Within r2SCAN on r2SCAN+rVV10 geometries, a surface Hf atom (bonded to 4 O, 2 F and H; 1.1 Å below the adsorbate-free surface's top heavy atom) beside intact adsorbed GeH4 on F-terminated monoclinic HfO2(001) (7.6 bridging F/nm²) (coverage 0.95 per nm²) (remark: one of several forms of this termination; the surface is metastable, as it has a lower form) is found to have a Bader charge of Hf (ground state) of 2.63 e and a Bader charge of Hf (with the core hole, counting its charge) of 2.79 e.